First-principles data

| formula | space group | case | method | result |
|---|---|---|---|---|
| CuGaTeO6 | P42nm | temperature: 300 | Boltzmann equation in r2SCAN+U | mean width of the phonons, as a share of their frequency, in r2SCAN+U at 300 K 0.9 %; share of the lattice thermal conductivity that is tunnelling between modes at 300 K by the Boltzmann equation in r2SCAN+U 1.57 % |
| LaGeSbO6 | P312 | - | r2SCAN, harmonic | lowest optical phonon at Γ (negative if imaginary) by r2SCAN 120 cm⁻¹; highest phonon at Γ without the LO shift by r2SCAN 704 cm⁻¹; lowest phonon among the waves that double the cell (negative if imaginary) by r2SCAN 37 cm⁻¹; most imaginary phonon (negative, or 0 if there is none) by r2SCAN 0 cm⁻¹; top of the phonon spectrum by r2SCAN 722 cm⁻¹; mean phonon frequency by r2SCAN 379 cm⁻¹ |
| CsSmCdSe3 | Cmcm | - | r2SCAN+rVV10 | formation energy -1.6 eV per atom |
| Li2CaGeO4 | I-42m | - | HSE | highest vibration at Γ, without the longitudinal shift, in HSE06 745 cm⁻¹; strength of the strongest infrared line in HSE06 1231 km/mol per formula unit; strength per volume of all the infrared lines in HSE06 50.01 km/mol per Å³; share of the strongest infrared line in the strength of all, in HSE06 28 %; frequency of the strongest infrared line in HSE06 483 cm⁻¹ |